formula  case  theory  remark  total EI cross section (100 eV) [Å²]  total EI cross section (200 eV) [Å²]  total EI cross section (500 eV) [Å²]  total EI cross section (1000 eV) [Å²]
gaseous SiEt4  name: tetraethylsilane  binary-encounter-Bethe (BEB) theory on G0W0 levels//ωB97X-D3(BJ)  not checked against measurements  27.2  21.1  12.1  7.28
gaseous GeCl(NH2)  name: amidochlorogermanium  binary-encounter-Bethe (BEB) theory on G0W0 levels//ωB97X-D3(BJ)  not checked against measurements  9.49  7.22  4.10  2.45
gaseous GaMe2(OH)  name: hydroxodimethylgallium  binary-encounter-Bethe (BEB) theory on G0W0 levels//ωB97X-D3(BJ)  not checked against measurements  11.4  9.38  5.82  3.65